Simulation summary

crystal & space group & theory & result \\
\hline
CaIn$_3$P$_3$ & P3m1, no. 156 & DFT-HSE06 & complexity factor of the electrons in HSE06 1.0; density-of-states mass of the electrons in HSE06 0.16 mₑ; electron mass in HSE06, in the lightest direction 0.14 mₑ; electron mass in HSE06, in the heaviest direction 0.17 mₑ; least vertical distance from the electrons' band to the next, near its edge, in HSE06 0.40 eV; assured complexity factor of the electrons in HSE06 0.9 \\
Pd2AlI & I4/mmm & DFT-r2SCAN & width of the hyperbolic range of photon energy 0.14 eV; chroma C* 4; lightness L* 64; redness a* 4; yellowness b* -1; least plasma energy over polarisations 0.54 eV \\
Nb$_5$Sb$_4$ & I4/m, no. 87 & r²SCAN, from the optical spectrum & plasma energy of the free electrons 2.79 eV \\
PdAg$_2$Au & P4/mmm, no. 123 & DFT-r2SCAN & magnetic moment 0.00 μB/atom \\